First-principles data

AlCuAgNi (Pmmm), biaxially strained by +1% in the (001) plane by mBEEF => DOS within ~0.2 eV of EF 0.399 states/eV per atom, average band velocity magnitude at EF 6.198 10⁵ m/s, strain energy 2.066 meV atom⁻¹, average in-plane stress (tensile positive) 2.046 GPa
Co7Mn (P-6m2) by PBEsol (remark: doubtful) => DOS within ~0.2 eV of EF 0.936 states/eV per atom, spin polarization near the Fermi level -35.53 %, modulus of rigidity (Hill average) 128.9 GPa, modulus of elasticity (Hill average) 325.2 GPa, c11 409.4 GPa, c12 158.1 GPa
CuIrO4 (Cmmm) by r²SCAN => DOS within ~0.2 eV of EF 0.434 states/eV per atom, spin polarization near the Fermi level 21.44 %, modulus of rigidity (Hill average) 73.43 GPa, modulus of elasticity (Hill average) 197.0 GPa, highest spin magnetic moment among all atomic sites 0.665 μB, Poisson's ratio (Voigt–Reuss–Hill average) 0.341
V3GeN (Cmcm), biaxially strained by +3.6% in the (001) plane by SCAN => DOS within ~0.2 eV of EF 0.716 states/eV per atom